First-principles data

compound, case, theory, remark, transition level above valence band of amorphous Y2O3 (-1/-2) [eV]
interstitial H near the a-Y2O3/a-SiO2 interface, "a-Y2O3, 5.6 Å from interface 2, bonding 1 O + 1 Y (charge +1) / 4 Y (charge -2)", HISS, one site in one model; one charge is only metastable; the glass itself may hold the carrier; its depth differs with its charge; the same calculation in HSE06 missed its lab check, 6.07